DFT results

Task: estimate the rSCAN result for the point defect In_Mg (site 2 of 3) in hexagonal Mg7Sb (P-6m2) (1/42 substitution) (remark: doubtful: it includes the strain energy of another functional's geometry).
Answer: ΔE_sub -0.44 eV

Q: What does DFT-PBEsol give for the (110) surface of Cu2O3 (Fdd2) (3.7 Å film)?
A: The workfunction is 6.50 eV.

Q: What does SevenNet-0 (machine-learned potential) give for the (10-10) surface plane of hexagonal Zr2NiP2 (P63/mmc) (13.0 Å slab)?
A: The specific surface energy is 1.73 J m-2.

Task: estimate the rVV10 result for a 2D slab of trigonal Pd2Te2SeS (P3m1) (1L).
Answer: formation energy -0.15 eV per atom

Q: What does HSE12s give for orthorhombic Cd6SSe2Te3 (Pmm2)?
A: The calculated largest Eg near the Fermi energy is 1.388 eV and the calculated energy gap between occupied and unoccupied states is 1.388 eV.

Task: estimate the MACE-MPA-0 (machine-learned potential) result for the point defect C_O (4-fold site) in post-perovskite magnesium metagermanate (1/30 substitution).
Answer: ΔE_sub 7.79 eV

Q: What does r2SCAN+SOC give for the point defect In_Nb in orthorhombic NbPt2 (Immm) (1/9 substitution) (remark: doubtful: it includes the strain energy of another functional's geometry)?
A: The ΔE_sub is 1.76 eV.

Q: What does SG4 give for tetragonal AuCu2GeTe4 (I-42m)?
A: The electronic density of states near the Fermi level (within about 0.4 eV) is 0.429 states/eV per atom.

Q: What does DFT-r2SCAN give for the point defect Se_Te (4-fold site) in rhombohedral Ir3Te8 (R-3) (1/32 substitution)?
A: The electronic density of states near the Fermi level (within about 0.4 eV) is 0.314 states/eV per atom.

Task: estimate the DFT (LDA) result for a thin (100)-oriented layer of CaBi2F8 (slab thickness of about 8 Å, indexed in the ordered cell, F atoms nearest the surface replaced with Br).
Answer: electronic density of states near the Fermi level (within about 0.2 eV) 0.284 states/eV per atom

Q: What does rev-vdW-DF2 give for the (10-11) surface of Pt3Ag2 (R-3m) (9.6 Å film) (remark: doubtful: it includes the strain energy of another functional's geometry)?
A: The specific surface energy is 1.84 J m-2.

Q: What does DFT-PBEsol give for a neutral In vacancy (site 2 of 5) in In5AlAs4Sb2 (P3m1) (36-atom cell) (remark: doubtful)?
A: The total magnetic moment per cell is 0.330 Bohr magnetons and the maximum local spin moment is 0.053 Bohr magnetons.